Calculated properties

HgAsP (P3m1), Pb substituting for P, 1 in 9 by rVV10 -> mean density of states in a window of roughly ±0.4 eV centred on EF 0.171 states/eV per atom
LaNi2Ga(10-10) (P6_3/mmc, No. 194), 10.8 Å slab by HSEsol -> calculated bandgap 0.00 eV
CaMoSiO5 (C2/c, No. 15), neutral missing calcium atom, supercell size: 32 atoms by GGA-PBEsol (remark: doubtful) -> calculated largest energy gap near the Fermi level 2.025 eV
Cr2Co2C (C2/m, No. 12) by GGA-PBEsol -> volume 9.9 Å³ per atom
ordered Rb0.5Na0.5PbSb0.25As0.75 (Cm, No. 8) by r²SCAN-L (remark: doubtful: it includes the strain energy of another functional's geometry) -> E_form -0.39 eV per atom
TaNb3As2P2 (C2), S substituting for As (site 2 of 2), 1 in 8 by r²SCAN -> energy of substitution -0.82 eV
Ag2InSe2S(010) (Cc, No. 9), 18.7 Å slab by PET-OMat-S (machine-learned potential) -> γ_surf 0.30 J/m^2
GeTiSe3 (R-3, No. 148), 2D form, 2L by r²SCAN -> magnetization M 0.00 μB per atom
Fe11Si5 (Pm-3m, No. 221), tin-for-iron substitution (next to 8 Fe), doped with 4.55% tin by BEEF-vdW -> mean density of states in a window of roughly ±0.4 eV centred on EF 0.742 states/eV per atom, spin polarization near the Fermi level 29.89 %, total magnetization of the cell 20.82 μB, maximum atom-resolved spin moment 2.673 μB
In2CuAu3Sn3 (P3m1, No. 156), neutral gold-on-indium antisite (4-fold site), 36-atom host supercell, chemical potentials taken from the elemental phases by GGA-PBEsol (remark: doubtful) -> E_f 0.46 eV
Zn3Mo2O9 (P21/m), Hf substituting for Mo (site 2 of 2), 1 in 4 by HISS -> calculated largest energy gap near the Fermi level 2.825 eV, calculated energy gap between occupied and unoccupied states 1.060 eV, total magnetization of the cell 2 μB, maximum atom-resolved spin moment 0.588 μB
Zr2Pd2AlSb (I-42d), (110) surface, 6.6 Å film by r²SCAN -> electron work function 3.87 eV
MoRhPt(110) (I4mm, No. 107), 3.9 Å slab by GGA-PBEsol -> electron work function 5.01 eV
BaAg4Sb2(001) (P4_2/mnm, No. 136), 11.2 Å slab by HSEsol -> electron work function 4.17 eV
Y4AsTe3(100) (I4/mmm, No. 139), 15.0 Å slab by HSE06 -> mean density of states in a window of roughly ±0.2 eV centred on EF 0.380 states/eV per atom
CaPb2SnTe2S2 (P2/m) by r²SCAN0 (remark: doubtful: it includes the strain energy of another functional's geometry) -> ΔH_mix relative to CaPb2SnTe4 (P2/m) and CaPb2SnS4 (P2/m) 78.34 meV/atom
AgCuAl2Te4 (I-42m, No. 121) by LDA -> E_form -0.29 eV per atom
perovskite YGaO3 (Pnma, No. 62), aluminum-for-gallium substitution, 1 in every 8 substituted by r²SCAN0 -> calculated largest energy gap near the Fermi level 7.567 eV, calculated energy gap between occupied and unoccupied states 7.567 eV
HfZr3N (Pm-3m, No. 221), neutral missing hafnium atom, supercell size: 40 atoms by GGA-PBEsol -> mean density of states in a window of roughly ±0.4 eV centred on EF 0.827 states/eV per atom
Y2InN (R-3m, No. 166), carbon-for-nitrogen substitution, 1 in every 7 substituted by r²SCAN -> mean density of states in a window of roughly ±0.4 eV centred on EF 0.484 states/eV per atom
AgCuHgSnS4 (I-4, No. 82) by r²SCAN -> calculated energy gap between occupied and unoccupied states 0.023 eV
YFe4As2 (P4_2/mnm, No. 136) by HISS -> mean density of states in a window of roughly ±0.4 eV centred on EF 0.213 states/eV per atom, spin polarization near the Fermi level -51.57 %, maximum atom-resolved spin moment 2.921 μB
BaHg2 (Imma, No. 74), gold-for-mercury substitution, 1 in every 16 substituted by GGA-PBEsol -> energy of substitution 0.05 eV
6H-BaFeO3 by PBEsol+DMFT -> maximum long-time d-shell magnetic moment in the paramagnetic phase 4.503 μB, maximum equal-time d-shell moment 4.557 μB